Computed values

| formula | symmetry | theory | calculated band gap [eV] | experiment |
|---|---|---|---|---|
| AgZnAl | P3m1 | r²SCAN | 0.00 | - |
| Sr$_9$Ag$_2$Zn$_4$O$_{14}$ | C2/m | DD-r2SCANH with spin-orbit coupling | 4.52 | - |
| rosiaite-type calcium metaantimonate | - | HSE06 | 4.78 | band gap 3.6 eV (layered structure) |
| Ca$_4$Al$_2$Si$_2$O$_{11}$ | C2 | HSE06 | 6.57 | - |
| Ba$_4$P$_2$O | I4/mmm | r²SCAN | 0.99 | - |
| Co2Si3 | Pcca | r²SCAN | 0.00 | - |
| CaV2O6 | C2/m | DD-RSH-CAM | 6.40 | - |
| YSc(PO$_4$)$_2$ | I-4m2 | G0W0 with spin-orbit coupling | 7.72 | - |
| BiSb3Se6 | Pmc21 | G0W0 with spin-orbit coupling | 1.24 | - |
| MgAl2 | I41/amd | r²SCAN | 0.00 | - |
| AgZnGaTe3 | Cm | QSGW | 1.44 | - |
| Rb$_2$InGe$_4$As$_7$ | Cm | HSE06 | 0.06 | - |